| Crystal | Symmetry | Method | Remark | Result |
|---|---|---|---|---|
| NbMo7 | Im-3m | LDA | - | atomic volume 15.2 Å³ per atom |
| TlIn4Cl2Br3 | C2/m | r2SCAN | - | atomic volume 34.9 Å³ per atom |
| monoclinic CsNaCdO2 | C2/m, monoclinic | r2SCAN | - | frequency of the lowest Γ-point optical mode (negative values denote imaginary frequencies) 39.75 cm-1; ⟨ε∞⟩ 3.721; n_avg (long-wavelength limit, mean over directions) 1.929 |
| In2SeS | P3m1 | rev-vdW-DF2 | without LO-TO splitting | maximum zone-center phonon frequency (no LO-TO splitting) 270 cm-1 |